With HISS, we obtain for O on C's site near the interface of nitrided SiO2 on the polar faces of 4H-SiC (nitrided SiO2/4H-SiC interface 1 (Si face, (0001)), 6.8 Å into the 4H-SiC) (remark: one site in one model; the same calculation in HSE06 missed its lab check) a transition level above valence band of 4H-SiC (+2/+1) of 2.30 eV and a transition level above valence band of 4H-SiC (+1/0) of 2.66 eV.